DFT results

crystal	space group	system	method	remark	result
PuMn₂Si₂	No. 139	(100)-oriented surface, slab thickness = 5.7 Å	PBEsol+SOC	doubtful: the run may have ended in a false, metastable or unconverged electronic or spin state	density of states within about 0.2 eV of the Fermi level 1.760 states/eV per atom
AgInSn	No. 216	point defect Cd_In, substituted fraction x = 1/8	DFT (LDA)	doubtful	density of states within about 0.4 eV of the Fermi level 0.388 states/eV per atom
titanium monotelluride (TiTe)	No. 129	-	BEEF-vdW	-	density of states within about 0.4 eV of the Fermi level 0.814 states/eV per atom
LiCaGaN₂	No. 14	point defect Co_Li, 25% Co doping	DFT (r2SCAN)	-	lattice constant a 5.829 Å; lattice constant b 6.904 Å; lattice constant c 5.883 Å; mean distance from the doped site to its 7 nearest neighbours 2.329 Å; change in volume per atom 1.073 %
SrAg₂InGa	No. 44	(010)-oriented surface, slab thickness = 6.7 Å	hybrid DFT (HSE06)	-	work function 3.7 eV
Hf₆ReW₂Pt₃	No. 65	-	PET-OMat-S (machine-learned potential)	-	shear modulus (Hill average) 65.95 GPa; Young's modulus (Hill average) 176.2 GPa; highest zone-centre vibration of the computed cell 177.9 cm⁻¹; energy of mixing from Hf2RePt and Hf2WPt in the P4/mmm structure 6.152 meV/atom; Poisson's ratio (Hill average) 0.336; longitudinal speed of sound in a polycrystal 3.982 km/s
Sr₂Rh₃Sn	No. 166	point defect Bi_Sn, substituted fraction x = 1/4	r²SCAN+SOC	doubtful: it includes the strain energy of another functional's geometry	substitution energy 0.6 eV
WIr₃	-	(100)-oriented slab, approximately 9 Å in thickness, {0001}-oriented with respect to the parent hexagonal axes	hybrid DFT (HSE06)	-	work function 5.5 eV